DFT results

Sr2CdUO6 (space group P21/c); r2SCAN meta-GGA; net magnetization 0.00 μB per atom
BaMg2Au4 (space group I4/mmm); r2SCAN meta-GGA; net magnetization 0.00 μB per atom